crystal; space group; method; formation energy from the elements [eV per atom]
Ba2Ca2P2S; I4/mmm; r2SCAN+rVV10; -1.46
barium zinc manganese fluoride (BaZnMnF7); P21/c; r2SCAN+U; -3.19
C9H8N2; Pc; r2SCAN+rVV10; -0.02
Rb2N2F; C2/m; r2SCAN meta-GGA; -1.24
thallium iron chloride (TlFe2Cl6); C2; r2SCAN+U+rVV10; -1.05
magnesium vanadium gallium carbide (MgV4GaC2); P-6m2; r2SCAN meta-GGA; -0.45
strontium platinum gallium silicide (Sr2Pt4GaSi3); P-4m2; r2SCAN meta-GGA; -0.97
thallium beryllium fluoride (TlBe2F5); C2/c; r2SCAN meta-GGA; -3.13
Ba3Th2UN6; C2/m; r2SCAN meta-GGA; -1.41
YMg2Al2 intermetallic; I4/mmm; r2SCAN meta-GGA; -0.22
Mg8NiCu2 intermetallic; C2/m; r2SCAN meta-GGA; -0.02
C8H8O5; P-1; r2SCAN+rVV10; -0.48
Y8IrGa2 intermetallic; C2/m; r2SCAN meta-GGA; -0.44
cesium erbium cadmium selenide (CsErCdSe3); Cmcm; r2SCAN+rVV10; -1.60
lithium magnesium silicide (Li2MgSi); P-43m; r2SCAN meta-GGA; -0.27
NbFeRhPt intermetallic; Pmmm; r2SCAN meta-GGA; -0.48